First-principles data

* Ca$_2$Y$_3$LuO$_8$ (space group Cm): MACE-MPA-0 (machine-learned potential) S-wave velocity of the polycrystalline material 2.871 km/s, θ$_D$^el 395.9 K
* (11$\bar{2}$0)-oriented Ta$_3$WC$_3$ surface (space group R3m), 7.7 Å film: vdW-DF-C09 (remark: doubtful: it includes the strain energy of another functional's geometry) surface formation energy 3.86 J m⁻²
* Zr$_3$Ni$_4$Ge$_4$ (space group Immm): r2SCAN ΔE$_f$ -0.77 eV atom⁻¹
* Sc3Ir2Ni (space group P4/mmm), (101) surface, 6.0 Å film: r2SCAN computed E$_{gap}$ 0.00 eV